| crystal | space group | theory | result |
|---|---|---|---|
| TlAlP4O12 | C2/m | r2SCAN | average partial charge on thallium by Bader partitioning 0.88 e; average partial charge on aluminum by Bader partitioning 2.63 e; average partial charge on phosphorus by Bader partitioning 3.89 e; average partial charge on oxygen by Bader partitioning -1.59 e |
| Ni8Ir2Zn | C2/m | r2SCAN | average partial charge on nickel by Bader partitioning 0.06 e; average partial charge on iridium by Bader partitioning -0.40 e; average partial charge on zinc by Bader partitioning 0.30 e |
| PbZrBr6 | C2/m | r²SCAN+rVV10 | average partial charge on lead by Bader partitioning 1.25 e; average partial charge on zirconium by Bader partitioning 2.26 e; average partial charge on bromine by Bader partitioning -0.59 e |
| Ba3Cu2Al7 | R-3m | r2SCAN | average partial charge on barium by Bader partitioning 1.03 e; average partial charge on copper by Bader partitioning -1.51 e; average partial charge on aluminum by Bader partitioning -0.01 e |
| Ta5GaAlSn | Fmmm | r2SCAN | average partial charge on tantalum by Bader partitioning 0.42 e; average partial charge on gallium by Bader partitioning -0.96 e; average partial charge on aluminum by Bader partitioning -0.17 e; average partial charge on tin by Bader partitioning -0.95 e |
| Y2Ni3PtGa4 | P-4m2 | r2SCAN | average partial charge on yttrium by Bader partitioning 1.76 e; average partial charge on nickel by Bader partitioning -0.69 e; average partial charge on platinum by Bader partitioning -1.25 e; average partial charge on gallium by Bader partitioning -0.05 e |
| Pd3CuAu4 | C2/m | r2SCAN | average partial charge on palladium by Bader partitioning 0.04 e; average partial charge on copper by Bader partitioning 0.41 e; average partial charge on gold by Bader partitioning -0.13 e |
| MgZrMn4 | F-43m | r2SCAN | average partial charge on magnesium by Bader partitioning 1.53 e; average partial charge on zirconium by Bader partitioning 1.07 e; average partial charge on manganese by Bader partitioning -0.65 e |
| CaNi2Cu4 | I4/mmm | r2SCAN | average partial charge on calcium by Bader partitioning 1.33 e; average partial charge on nickel by Bader partitioning -0.21 e; average partial charge on copper by Bader partitioning -0.23 e |
| Li2Ca2US6 | C2/m | r2SCAN | average partial charge on lithium by Bader partitioning 0.91 e; average partial charge on calcium by Bader partitioning 1.52 e; average partial charge on uranium by Bader partitioning 2.19 e; average partial charge on sulfur by Bader partitioning -1.17 e |
| CoAl5 | I4/mcm | r2SCAN | average partial charge on cobalt by Bader partitioning -4.52 e; average partial charge on aluminum by Bader partitioning 0.90 e |
| Mn3SnN antiperovskite | - | r2SCAN | average partial charge on manganese by Bader partitioning 0.75 e; average partial charge on tin by Bader partitioning -0.59 e; average partial charge on nitrogen by Bader partitioning -1.65 e |
| BaSn6Te8 | P-3 | r²SCAN+rVV10 | average partial charge on barium by Bader partitioning 1.42 e; average partial charge on tin by Bader partitioning 0.71 e; average partial charge on tellurium by Bader partitioning -0.71 e |
| La2ScAl | P4mm | r2SCAN | average partial charge on lanthanum by Bader partitioning 0.31 e; average partial charge on scandium by Bader partitioning 0.91 e; average partial charge on aluminum by Bader partitioning -1.52 e |
| Co(NH3)6(SeCN)Cl2 | C2/m | r²SCAN+rVV10 | average partial charge on cobalt by Bader partitioning 1.31 e; average partial charge on carbon by Bader partitioning 0.71 e; average partial charge on nitrogen by Bader partitioning -1.16 e; average partial charge on hydrogen by Bader partitioning 0.43 e; average partial charge on selenium by Bader partitioning -0.11 e; average partial charge on chlorine by Bader partitioning -0.78 e |
| La6CBi2N | Fm-3m | r²SCAN+rVV10 | average partial charge on lanthanum by Bader partitioning 1.25 e; average partial charge on carbon by Bader partitioning -2.04 e; average partial charge on bismuth by Bader partitioning -1.81 e; average partial charge on nitrogen by Bader partitioning -1.85 e |
| Fe2RhCu | P4/mmm | r2SCAN | average partial charge on iron by Bader partitioning 0.43 e; average partial charge on rhodium by Bader partitioning -0.72 e; average partial charge on copper by Bader partitioning -0.15 e |
| KLiMnSe2 | I-4m2 | r2SCAN | average partial charge on potassium by Bader partitioning 0.84 e; average partial charge on lithium by Bader partitioning 0.87 e; average partial charge on manganese by Bader partitioning 1.01 e; average partial charge on selenium by Bader partitioning -1.36 e |
| LaAu3Al7 | R-3c | r2SCAN | average partial charge on lanthanum by Bader partitioning 1.48 e; average partial charge on gold by Bader partitioning -3.41 e; average partial charge on aluminum by Bader partitioning 1.25 e |
| Ba2MnInSe5 | Cmc21 | r²SCAN+rVV10 | average partial charge on barium by Bader partitioning 1.45 e; average partial charge on manganese by Bader partitioning 1.11 e; average partial charge on indium by Bader partitioning 1.22 e; average partial charge on selenium by Bader partitioning -1.05 e |
| Sc5Mg4Al | P4/mmm | r2SCAN | average partial charge on scandium by Bader partitioning 1.00 e; average partial charge on magnesium by Bader partitioning -0.73 e; average partial charge on aluminum by Bader partitioning -2.08 e |
| K3Ce3MgSe8 | R-3m | r²SCAN+rVV10 | average partial charge on potassium by Bader partitioning 0.81 e; average partial charge on cerium by Bader partitioning 1.86 e; average partial charge on magnesium by Bader partitioning 1.69 e; average partial charge on selenium by Bader partitioning -1.21 e |
| La3Rh4Bi2Sb2 | P-3m1 | r2SCAN | average partial charge on lanthanum by Bader partitioning 1.50 e; average partial charge on rhodium by Bader partitioning -0.91 e; average partial charge on bismuth by Bader partitioning 0.13 e; average partial charge on antimony by Bader partitioning -0.57 e |
| RhSiTe3 | R-3 | r²SCAN+rVV10 | average partial charge on rhodium by Bader partitioning -0.11 e; average partial charge on silicon by Bader partitioning 0.51 e; average partial charge on tellurium by Bader partitioning -0.13 e |
| Ca5Pd6In | Immm | r2SCAN | average partial charge on calcium by Bader partitioning 1.33 e; average partial charge on palladium by Bader partitioning -1.18 e; average partial charge on indium by Bader partitioning 0.42 e |
| Y7AlS5 | Cmcm | r2SCAN | average partial charge on yttrium by Bader partitioning 1.57 e; average partial charge on aluminum by Bader partitioning -2.25 e; average partial charge on sulfur by Bader partitioning -1.71 e |
| NpCCl | C2/m | r²SCAN+rVV10 | average partial charge on neptunium by Bader partitioning 1.84 e; average partial charge on carbon by Bader partitioning -1.12 e; average partial charge on chlorine by Bader partitioning -0.72 e |
| C4H2N4S4 | C2/c | r²SCAN+rVV10 | average partial charge on carbon by Bader partitioning 0.38 e; average partial charge on hydrogen by Bader partitioning 0.19 e; average partial charge on nitrogen by Bader partitioning -0.74 e; average partial charge on sulfur by Bader partitioning 0.27 e |
| Y2AuAl3 | Cm | r2SCAN | average partial charge on yttrium by Bader partitioning 1.58 e; average partial charge on gold by Bader partitioning -2.74 e; average partial charge on aluminum by Bader partitioning -0.14 e |
| La2Au3Ga | Pmm2 | r2SCAN | average partial charge on lanthanum by Bader partitioning 1.62 e; average partial charge on gold by Bader partitioning -1.02 e; average partial charge on gallium by Bader partitioning -0.18 e |
| Na2PaIrO6 | C2/m | r2SCAN | average partial charge on sodium by Bader partitioning 0.89 e; average partial charge on protactinium by Bader partitioning 2.92 e; average partial charge on iridium by Bader partitioning 2.13 e; average partial charge on oxygen by Bader partitioning -1.14 e |
| Ca2Pd5Zn2Bi | P4/mbm | r2SCAN | average partial charge on calcium by Bader partitioning 1.40 e; average partial charge on palladium by Bader partitioning -0.65 e; average partial charge on zinc by Bader partitioning 0.18 e; average partial charge on bismuth by Bader partitioning 0.07 e |